Simulation summary

Crystal, Space group, System, Functional, Result
LuPt3B, P4mm, -, r²SCAN, formation energy -0.98 eV per atom
Re2FeCoB2, Pmc21, no spin, r²SCAN, theoretical density 14.37 g/cm³; E_coh 6.31 eV per atom; DOS(EF) 0.512 per eV per atom
Mg2NbN3, P-1, -, r²SCAN, volume 10.5 Å3/atom
Cr3V3O10, P-1, -, r2SCAN+U, formation energy -2.42 eV per atom
Gd4Ag15In5, R3m, -, r²SCAN, formation energy -0.22 eV per atom
RbF·H2O, Pnma, -, r²SCAN, r2SCAN-calculated ε_inf 2.04
RuSeS, P213, -, GGA-PBE, volume 16.5 Å3/atom
Li3(BF4)F2, C2, -, HSE, volume 12.0 Å3/atom
KMnCl3, Pnma, "double counting: following, kelvin: 600", PBEsol+DMFT at 600 K, proportion of states on the magnetic ions at that gap's poorer edge 0.0 %
Li2HfTeO6, R3, -, r2SCANh, volume 10.5 Å3/atom
CaNi3O6, C2/m, -, r²SCAN, volume 11.4 Å3/atom
Hf3Ru2Pt7, P4/mmm, -, r²SCAN, formation energy -0.97 eV per atom